Simulation summary

1. LiFeP (space group P4/nmm), Cd substituting for Li, 12.5% Cd: DFT (PBEsol) unit cell dimension a 3.678 Å, unit-cell parameter c 5.817 Å, mean distance between the dopant and its 9 nearest neighbours 2.764 Å, volumetric strain based on volume per atom 1.521 %
2. wurtzite-stannite silver zinc tin sulfide, point defect Sb_S (site 1 of 3), sublattice concentration 1/16: DFT (r2SCAN) unit cell dimension a 7.862 Å, unit-cell edge length b 7.219 Å, unit-cell parameter c 6.625 Å, mean distance between the dopant and its 4 nearest neighbours 2.706 Å, volumetric strain based on volume per atom 2.317 %
3. WMoTe4 (space group Pmma): rev-vdW-DF2 unit cell dimension a 14.08 Å, unit-cell edge length b 3.536 Å, unit-cell parameter c 6.125 Å, D_calc 8.603 g cm⁻³, mean nearest-neighbour (NN) spacing 2.733 Å, average layer-to-layer distance 7.042 Å
4. Ag3AsO4 (space group P-43n): DFT (r2SCAN) unit cell dimension a 6.144 Å, D_calc 6.622 g cm⁻³, mean nearest-neighbour (NN) spacing 1.959 Å, avg. distance from As to its 4 NNs 1.711 Å [experiment: a = 6.132 Å (H2_1, 90 K, diffraction), density 6.657 g/cm³]